Computed values

Compound	Space group	experiment	Method	Remark	Formation enthalpy [eV/atom]
O2 Sr1	Cmcm	O2 Sr1 (I4/mmm): formation enthalpy = -156.4 kcal/mol (single crystal, 298 K)	MACE-MPA-0 (machine-learned potential)	doubtful: it relaxed to a cell whose proportions differ from the given one's by over 8%	-2.08
Pt1 S3 Se1 Ta1	P3m1	-	r2SCAN+rVV10	-	-0.79
Rb2Na2HgAs2	R-3m	-	PBEsol	-	-0.35
Cs5CuSbAs	R3m	-	r2SCAN	-	-0.47
Al1 Ca1 Cu1	P4/nmm	-	r2SCAN	-	-0.28
Pt3 S4 Te2	C2/m	-	HSE06+D3(BJ)	doubtful: it relaxed to a cell whose proportions differ from the given one's by over 8%	-0.46
Ca1 Ga1 Si1	Pmmm	-	PBEsol	-	-0.49
Cs2K3LiF6	C2	-	BLYP	doubtful: it includes the strain energy of another functional's geometry	-2.76
As1 La1 P1 Ru2	I4mm	-	SevenNet-0 (machine-learned potential)	-	-0.96
Ag1 Cu1	I41/amd	-	r2SCAN+rVV10	doubtful: it includes the strain energy of another functional's geometry	0.12
Mo3Au2	I4/mmm	-	r2SCAN	-	0.19
Rb2AuH	R-3m	-	PBEsol	-	-0.10
Au2 B1 O4 Sc1	I-4	-	PBEsol	-	-1.54
Hf3 Mg2	R-3m	-	r2SCAN	-	0.20
Br1 I2 Sc1	Cm	-	rVV10	-	-1.55
As1 Ga3 P1 Sb1	Cm	-	SOGGA	-	-0.19